Zr2ZnN (Cmcm) was studied in optB88-vdW, where its average DOS within approximately ±0.2 eV of the Fermi level equals 0.507 states/eV per atom.
Within r2SCAN meta-GGA, Nb2AlC (R-3m) ((0001) in-plane biaxial strain of +3%) is found to have an average DOS within approximately ±0.2 eV of the Fermi level of 0.485 states/eV per atom, an average Fermi velocity of 4.644 10⁵ m/s, a strain energy E_s of 24.55 meV atom⁻¹ and an avg. in-plane stress (+ = tension) of 8.731 GPa.